| compound | symmetry | system | theory | remark | result |
|---|---|---|---|---|---|
| InAsS4 | I-4 | - | r2SCAN+rVV10 | - | mass per unit volume 3.48 g/cm3; energy relative to the most stable decomposition products 84 meV per atom; energy of cohesion 3.31 eV per atom |
| (10-11) palmierite-type Ba3Nb2O8 surface | R-3m | - | band alignment in G0W0 (on r2SCAN's bands) | edges about 1.4 eV deeper on a face of like energy | E_vac − E_VBM (G0W0, lowest-energy surface) 6.27 eV; G0W0 electron affinity of the most stable surface -0.49 eV |
| scandium rhodium oxide (Sc3RhO6) | R-3 | Rh_i defect | r2SCAN, against HSE06's band edges | - | donor energy level below the bottom of the conduction band 1.95 eV; energy of the defect's acceptor level (E_VBM = 0) 1.90 eV; deepest defect energy level (above the VBM or below the CBM, whichever is closer) 1.90 eV |
| Cu3VTe4 | P-43m | - | DFT-HSE06 | - | E_form -0.35 eV per atom |
| GdAg3Br6 | C2 | - | r2SCAN+rVV10 | - | E_form -1.09 eV per atom |
| Zn4Te3Se | P-43m | - | DFT-HSE06 | - | calculated energy band gap 2.09 eV |
| MgTe | F-43m | - | DFT-HSE06 | - | Nv*K* for holes (HSE06) 2.0; hole mass mh along the lowest-mass direction with the HSE06 hybrid functional 0.93 mₑ; largest eigenvalue of the HSE06 hole effective mass tensor 0.93 mₑ; minimum vertical separation between the two highest valence bands near the VBM (HSE06) 0.00 eV; assured hole complexity factor calculated with the HSE06 hybrid functional 2.0; assured DOS mass md* for holes from HSE06 1.48 mₑ |
| Cu3Mo2O10 | P21/c | - | DFT-r2SCAN | - | shear modulus 26 GPa; Young's modulus of elasticity 63 GPa |
| Tb3NS3 | Pnma | start: r²SCAN | G0W0@r2SCAN | 4f levels left out | min. Eg^dir (G0W0, r2SCAN start) 2.69 eV; r2SCAN-based G0W0 direct–fundamental gap difference 0.00 eV |
| cobalt manganese oxide (Co2Mn3O8) | Pmn21 | - | DFT-r2SCAN | - | net magnetization 0.23 μ_B/atom |
| CaZnO2 | Pnma | - | DFT-r2SCAN | - | mass per unit volume 4.80 g/cm3; energy relative to the most stable decomposition products 34 meV per atom; energy of cohesion 4.70 eV per atom |
| (10-10) Tb3CuGeSe7 surface | P63 | - | RPBE | - | ΔE_H (RPBE) 0.78 eV |
| InAl3As4 | P-43m | - | a search for surface states (r2SCAN) | - | calculated surface Eg with a semi-local functional 1.37 eV |
| double perovskite Sr2LaBiO6 | - | - | DFT-r2SCAN | - | mean atomic volume 15.9 A^3/atom |
| silver tantalum rhenium oxide (Ag16Ta15ReO48) | R-3 | (010) surface plane | DFT-r2SCAN | may be polar | surface energy per unit area 1.16 J/m^2 |
| Ti-Au-Ga compound Ti6AuGa | Pm-3 | - | DFT-r2SCAN | - | mass per unit volume 7.04 g/cm3; energy relative to the most stable decomposition products 0 meV per atom; energy of cohesion 4.66 eV per atom; DOS at the Fermi level 1.00 per eV per atom |